Computed values

Ba3Co(CN)3 (P63/m) was studied in r2SCAN, where its mean atomic volume equals 20.6 Å³ per atom.
Within r²SCAN+rVV10, Cs4PtAu3 (No. 187) is found to have a ρ_calc of 7.16 g cm⁻³, an E_hull (compound itself excluded from the hull) of 48 meV/atom, a cohesive energy of 2.82 eV per atom and an electronic density of states at the Fermi level N(EF) of 0.41 per eV per atom.